Formula; Symmetry; System; Method; Remark; ³⁵Cl isotropic hyperfine coupling constant [MHz]; Axial part b of the chlorine-35 hyperfine interaction (where A∥ = a + 2b) [MHz]
4H-silicon carbide; -; boron-chlorine pair (B_C–Cl_C), 4H polytype, charge -1, spin 1/2, on the hexagonal site of C and the quasi-cubic site of C, about C1 symmetry, nucleus: Cl with 3 Si at 2.20 to 2.45 Å, part of the defect, 2.45 Å from the atom with the most spin; HSE; "the isotropic part lacks core polarization; in a test radical the isotropic part was over 25% off the all-electron value"; 42.0; 2.53
α-alumina; #167; chlorine-magnesium pair (Cl_O–Mg_Al), charge +1, spin 1/2, about C1 symmetry, nucleus: Cl with 3 Al at 2.13 to 2.26 Å and 1 Mg at 2.32 Å, part of the defect, 2.75 Å from the atom with the most spin; DD-PBE0 on HSE06 geometries; "this charge is never the stable one; the isotropic part lacks core polarization"; 0.07; 1.65
monoclinic zirconia; -; calcium-chlorine pair (Ca_Zr–Cl_O), charge 0, spin 1/2, on the O site with 3 Zr at a mean 2.09 Å, about C1 symmetry, nucleus: Cl with 3 O at 2.43 to 2.68 Å, 3 Zr at 2.48 to 2.87 Å and 1 Ca at 2.59 Å, part of the defect, 2.43 Å from the atom with the most spin; r2SCAN on HSE06 geometries; "this charge is never the stable one; the isotropic part lacks core polarization; in a test radical the isotropic part was over 25% off the all-electron value"; 57.9; 29.0